Simulation summary

At the level of a mean-field microkinetic model on optB88-vdW//rev-vdW-DF2 (worse than guessing on published processes), thermal ALD Ir on Ir(100) (precursor: IrCp(CO)2, reactant: H2O) (doses: 10 Pa for 2 s then 100 Pa for 10 s, with 5 s purges) (remark: this model missed its lab check; the precursor already loosens a ligand as it lands; the model has no sink for the precursor's carbon, so any that stays limits growth; self-limited growth) shows a net Ir growth per cycle at 400 °C of 4.3 atoms/nm².